At the ωB97X-D3(BJ) level, the product complex of the gas-phase ligand exchange Rh(hfac)(CO)2 + SiH3N(CH3)2 → Rh(N(CH3)2)(CO)2 + SiH3OC(CF3)(CHC(CF3)(O)) (singlet; hfac: hexafluoroacetylacetonate) shows a rhodium–oxygen distance for the bond that the reaction cleaves of 3.11 Å, a MBO of the Rh–O bond that breaks in the reaction of 0.00, a silicon–nitrogen distance for the bond that the reaction cleaves of 1.85 Å, a MBO of the Si–N bond that breaks in the reaction of 0.85, a r(Rh–N) for the bond made in the reaction of 2.10 Å and a Rh–N Mayer BO (bond made in the reaction) of 0.36.